Calculated properties

Formula & System & Functional & Remark & Effective attempt frequency ν* (Vineyard) for migration along [010] [THz] & abs(ν‡), imaginary mode at the transition state, along [010] [THz] \\
\hline
Si vacancy on the Si-terminated (101) surface of ThSi$_{2}$-type LaSi$_{2}$ & unreconstructed & r²SCAN & not checked against measurements; its lowest form is 2 × Si vacancy plus Si adatom; a lower form of the defect may exist; may not be converged with the cell's size; uses lower magnetic states in which it wasn't relaxed; another, rearranged cut of this plane is lower; this ideal face wouldn't be stable in equilibrium & 10 & 1.8 \\